DFT results

With rev-vdW-DF2//r2SCAN+rVV10, we obtain for the removal of one surface atom as CuF2(g) on F/Cu(111) with 27.3 F atoms nm⁻² adsorbed on the originally clean surface (lateral cell area of 0.66 nm²) (remark: not checked against measurements; a rebuilt layer, which a real surface needn't reach; an upper bound; its electronic state is in doubt) an E_removal (easiest site found, any ligands from the surface) of 2.62 eV.
With r2SCAN+rVV10, we obtain for the removal of one surface atom as AlCl3(g) on Cl/Al(111) with 10.9 Cl atoms nm⁻² adsorbed on the originally clean surface (lateral cell area of 0.83 nm²) (remark: not checked against measurements; a rebuilt layer, which a real surface needn't reach; an upper bound) an E_removal (easiest site found, any ligands from the surface) of 1.26 eV.
Calculations on the removal of one surface atom as ZnF2(g) on HF-adsorbed a-InGaZnO₄ (7.7 HF/nm², initially bare surface) (lateral cell area of 1.16 nm²) with rev-vdW-DF2//r2SCAN+rVV10 (remark: not checked against measurements; a rebuilt layer, which a real surface needn't reach; an upper bound; one patch of a glass that a learned potential made) yield an E_removal (easiest site found, any ligands from the surface) of 3.03 eV.
With HSE06//r2SCAN+rVV10, we obtain for the removal of one surface atom as GeH(g) on initially bare Si0.5Ge0.5(100), with buckled dimers (p(2×2)), after adsorbing 3.3 HCl per nm² (lateral cell area of 1.23 nm²) (remark: not checked against measurements; an upper bound; one random arrangement of the alloy) an E_removal (easiest site found, any ligands from the surface) of 5.72 eV.
Calculations on the removal of one surface atom as AlF3(g) on F/RuAl(110) with 8.0 F atoms nm⁻² adsorbed on the originally clean surface (lateral cell area of 1.00 nm²) with RPBE//r2SCAN+rVV10 (remark: not checked against measurements; a rebuilt layer, which a real surface needn't reach; an upper bound; r2SCAN+rVV10's magnetism here may be an artefact) yield an E_removal (easiest site found, any ligands from the surface) of 2.89 eV.
With HSE06//r2SCAN+rVV10, we obtain for the removal of one surface atom as SiCl(g) on Si(111), with one H on each top Si atom, after replacing 0.9 H per nm² by Cl (1.15 nm² cell) (remark: not checked against measurements; an upper bound) an E_removal (easiest site found, any ligands from the surface) of 6.28 eV.
Calculations on the removal of one surface atom as MoF6(g) on 2D MoS₂ (one monolayer thick) after swapping 8.6 S atoms per square nanometre for F (lateral cell area of 1.40 nm²) with rev-vdW-DF2//r2SCAN+rVV10 (remark: not checked against measurements; a rebuilt layer, which a real surface needn't reach; an upper bound; its electronic state is in doubt) yield an E_removal (easiest site found, any ligands from the surface) of 11.13 eV.
Calculations on the removal of one surface atom as AlH3(g) on H/NiAl(110) with 8.7 H atoms nm⁻² adsorbed on the originally clean surface (lateral cell area of 0.92 nm²) with RPBE//r2SCAN+rVV10 (remark: not checked against measurements; an upper bound) yield an E_removal (easiest site found, any ligands from the surface) of 3.60 eV.
Calculations on the removal of one surface atom as SiF(g) on 4H-SiC(0001), with one H on each top Si atom, after adsorbing 3.1 HF per nm² (0.98 nm² cell) with RPBE//r2SCAN+rVV10 (remark: not checked against measurements; a rebuilt layer, which a real surface needn't reach; an upper bound; on the hexagonally stacked one of this polytype's two terraces) yield an E_removal (easiest site found, any ligands from the surface) of 7.66 eV.
With HSE06//r2SCAN+rVV10, we obtain for the removal of one surface atom as H2O(g) on initially bare MgO(100), after adsorbing 2.8 HF per nm² (1.41 nm² cell) (remark: not checked against measurements; a rebuilt layer, which a real surface needn't reach; an upper bound) an E_removal (easiest site found, any ligands from the surface) of 1.83 eV.
With rev-vdW-DF2//r2SCAN+rVV10, we obtain for the removal of one surface atom as NO(g) on O/TiN(100) with 22.4 O atoms nm⁻² adsorbed on the originally clean surface (lateral cell area of 0.71 nm²) (remark: not checked against measurements; a rebuilt layer, which a real surface needn't reach; an upper bound; the slab may be too thin) an E_removal (easiest site found, any ligands from the surface) of 5.64 eV.
Calculations on the removal of one surface atom as Ru(g) on initially bare Ru(0001), after adsorbing 7.9 S per nm² (0.76 nm² cell) with rev-vdW-DF2//r2SCAN+rVV10 (remark: not checked against measurements; an upper bound) yield an E_removal (easiest site found, any ligands from the surface) of 8.37 eV.